Simulation summary

amorphous HfO2 with 6.7 OH per nm², reaction [C11H19O2]* + HfCp(NMe2)3 → NMe2* + [C11H19O2]Hf(C5H5)(NMe2)2* (HfCp(NMe2)3 = (cyclopentadienyl)tris(dimethylamido)hafnium) at a full inhibitor layer of 2,2,6,6-tetramethyl-3,5-heptanedione (enol) (bound by Hthd + OH* → C11H19O2* + H2O; 1.7 per nm²), less one molecule per cell,, 1.19 nm² cell | r2SCAN+rVV10 (remark: not checked against measurements; a product has no bond to the surface, and might desorb; one patch of a glass that a learned potential made) | reaction energy from the separated reactants to the adsorbed products -0.47 eV
Mo(110) (clean surface), reaction MoO2Cl2 → MoO2Cl* + Cl* at a full inhibitor layer of (dimethylamino)trimethylsilane (bound by SiMe3(NMe2) → SiC5H14N* + ½ H2; 2.0 per nm²), 1.54 nm² slab cell, gas phase at 10 Pa | transition-state theory on optB88-vdW//r2SCAN+rVV10 (remark: not checked against measurements; an upper limit; the inhibitors move aside, over an unknown barrier; with estimated vibrations) | log10 of the fraction of impinging molecules that react at 400 °C 0.0